Formula, Functional, Remark, Result
Rh(111) with 25% of its top-layer atoms replaced by Au, PBEsol, the added element's arrangement is assumed, d-band center of surface-layer Au relative to the Fermi level -3.76 eV; d-band center of surface-layer Rh relative to the Fermi level -1.79 eV
Au(111) under 1.5% of biaxial tension, r2SCAN+rVV10, -, d-band center of surface-layer Au relative to the Fermi level -3.66 eV